DFT results

bare W(110), reaction [C2H3O2]* + HfCpCl3 → Cl* + [C2H3O2]Hf(C5H5)Cl2* (HfCpCl3 = trichloro(cyclopentadienyl)hafnium) at a full inhibitor layer of acetic acid (bound by AcOH → C2H3O2* + ½ H2; 7.4 per nm²), less one molecule per cell,, 1.48 nm² cell
functional: r²SCAN+rVV10
remark: an unconfirmed saddle
reacting Hf-O distance at the transition state: 1.99 Å
reacting Hf-Cl distance at the transition state: 3.15 Å
reacting Cl-W distance at the transition state: 3.78 Å

Cu$_2$O(100) surface bearing 5.6 bridging OH groups per nm², representing the native oxide of copper, reaction Hf(NMe2)4 → Hf(NMe2)3* + NMe2* (Hf(NMe2)4 = tetrakis(dimethylamido)hafnium) at a full inhibitor layer of 3-hexyne (bound by hexyne + H* → C6H11*; 2.8 per nm²), less one molecule per cell,, 1.43 nm² cell
functional: r²SCAN+rVV10
remark: an unconfirmed saddle
reacting Hf-O distance at the transition state: 2.09 Å
reacting N-Cu distance at the transition state: 1.88 Å
reacting Hf-N distance at the transition state: 3.13 Å

bare Ru(0001), reaction [C7H5O]* + HfCl4 → Cl* + [C7H5O]HfCl3* at a full inhibitor layer of benzaldehyde (bound by benzaldehyde → C7H5O* + ½ H2; 2.5 per nm²), 1.57 nm² cell
functional: r²SCAN+rVV10
remark: an unconfirmed saddle
reacting Hf-O distance at the transition state: 2.09 Å
reacting Hf-Cl distance at the transition state: 2.61 Å
reacting Cl-Ru distance at the transition state: 2.91 Å

a-HfO$_2$ with a surface OH coverage of 6.7 per nm², reaction HfCl4 → HfCl3* + Cl* at a full inhibitor layer of iodoethane (bound by EtI → C2H5* + I*; 1.7 per nm²), 1.19 nm² cell
functional: r²SCAN+rVV10
remark: one patch of a glass that a learned potential made
reacting Hf-O distance at the transition state (shorter of two): 2.02 Å
reacting Hf-O distance at the transition state (longer of two): 3.12 Å
reacting Cl-Hf distance at the transition state (shorter of two): 2.58 Å
reacting Cl-Hf distance at the transition state (longer of two): 3.38 Å